First-principles data

With DFT-LDA, we obtain for the (110) surface of AlRhCo2 (space group Pmmm) (8.4 Å film) (remark: doubtful: it includes the strain energy of another functional's geometry) a surface energy of 2.29 J/m².
Calculations on a neutral Hf vacancy in a sheet of HfSSe (36-atom cell, from the pure elements) with DFT (PBE) yield a formation energy of 7.64 eV.
With PBE+D3(BJ), we obtain for a nanosheet of ReSTe (space group R3m) (4 layers) a density of states within about 0.2 eV of the Fermi level of 0.780 states/eV per atom.
With DFT (PBEsol), we obtain for InBP2 (11-20) (space group R3m) (7.3 Å film) a surface energy of 0.24 J/m².
With DFT-LDA, we obtain for a nanosheet of ordered MoTe0.75S0.25Se (remark: doubtful) an electron affinity of 3.99 eV.
With r2SCAN meta-GGA, we obtain for ordered LiZnAs0.75P0.25 (space group P-43m) a volume of 16.7 Å³ per atom.
Calculations on a neutral Al vacancy (4-fold site) in BaAl4 (space group I4/mmm) (45-atom cell, Al-rich) with DFT (PBEsol) (remark: doubtful) yield a formation energy of 1.33 eV.
Calculations on Pt6ZnSn (space group P4/mmm) with DFT (PBE) yield a density of states within about 0.4 eV of the Fermi level of 0.646 states/eV per atom.
With DFT (PBEsol), we obtain for CrMo3C2N2 (space group P-6m2) (remark: without LO-TO splitting) a highest zone-center phonon of 734 cm⁻¹.
With LAK, we obtain for ordered Cd0.8Hg0.2Se0.4Te0.6 (space group Imm2) a calculated widest gap near the Fermi level of 0.710 eV and a calculated gap between filled and empty levels of 0.710 eV.
With DFT (PBEsol), we obtain for a neutral Ti vacancy in C49 TiSi2 (space group Cmcm) (30-atom cell) a mean outward shift of the defect site's first shell of neighbours of -0.093 Å and a largest shift of a host atom of 0.172 Å.
Calculations on B2 YCu (110) (12.1 Å film) with DFT (PBEsol) yield a surface energy of 1.20 J/m².